{"compound": "MnSrCs4S4", "space_group": "I222", "method": "PBE", "crystal density [g cm⁻³]": 3.57, "decomposition energy (negative if stable) [meV atom⁻¹]": 65, "atomization energy per atom [eV/atom]": 3.25}
{"compound": "CoNiK2F6", "space_group": "P4/mmm", "method": "r2SCAN+U", "heat of formation [eV/atom]": -2.69}
{"compound": "CrAlO3", "space_group": "R32", "method": "HSE06", "calculated direct band gap [eV]": 5.09}
{"compound": "WNiF6", "space_group": "R-3", "method": "r2SCAN+U", "maximum on-site magnetic moment [μ_B]": 1.75, "saturation magnetization [T]": 0.00, "energy by which FM order is favored over the best competing order [meV per magnetic atom]": -37}